aqueous [Zr(HPO$_{4}$)(OH)(H$_{2}$O)$_{4}$]⁺ ion, pentagonal bipyramidal, singlet, ligand bound by 2 phosphoryl O, protonated at phosphoryl O; ligand, in any protonation state: phosphate
functional: B3LYP-D4/C-PCM with no outer waters
Zr–O(phosphoryl) bond length: 2.153 Å
Zr–OH bond length: 1.919 Å
shortest Zr–O(aqua) bond length: 2.252 Å
longest Zr–OH2 bond length: 2.301 Å